Simulation summary

Al2SeS [P-6m2, No. 187]; PBE+D3(BJ); lattice constant a 3.636 Å; lattice constant c 15.99 Å; density 2.994 g/cm³; mean distance to the nearest neighbour 2.382 Å; shortest distance from Se to its first shell of neighbours 2.427 Å; longest distance from Se to its first shell of neighbours 2.427 Å
Li2BiNbO6 [Amm2, No. 38]; B3LYP; calculated band gap 2.09 eV
Sr2WO4 [I4/mmm], at 6 GPa; SevenNet-0 (machine-learned potential); volume 14.5 Å³/atom
In2GaAlS6 [P-6m2, No. 187]; PW91 (remark: doubtful: it includes the strain energy of another functional's geometry); formation energy -0.62 eV/atom